We ran MEAM (force field) on the (0001) surface of MnFe2 in P-3m1 (7.1 Å film) and found that its surface energy σ is 2.08 J m-2.
When trigonal Al2GaSrSi (11-20) in P-3m1 (thickness t = 8.4 Å) is calculated with PBE, the surface energy σ is 0.75 J m-2.
When the (110) surface of B2 ScAg in Pm-3m (12.2 Å film) is calculated with PET-OMat-S (machine-learned potential), the surface energy σ is 1.03 J m-2.
When β-germanium nitride (0001) (thickness t = 6.2 Å) is calculated with WC (remark: doubtful: it includes the strain energy of another functional's geometry), the surface energy σ is 2.03 J m-2.
Measurements on the (001) surface of MgO (Fm-3m) find a surface energy of 1.2 J/m² (rock-salt, (001) face). We ran PW91 on the (001) surface of MgO in Fm-3m (8.3 Å film) and found that its surface energy σ is 0.90 J m-2.
When tetragonal Ag3Pd (100) in I4/mmm (thickness t = 10.3 Å) is calculated with PET-OMAD-S (machine-learned potential), the surface energy σ is 1.29 J m-2.
When MnP-type iridium monosilicide (100) in Pnma (thickness t = 5.5 Å) is calculated with rev-vdW-DF2 (remark: doubtful: it includes the strain energy of another functional's geometry), the surface energy σ is 2.85 J m-2.
We ran rigid-ion Morse (force field) on trigonal Al3ScO6 (10-10) in P-3m1 (thickness t = 8.2 Å) and found that its surface energy σ is 1.92 J m-2.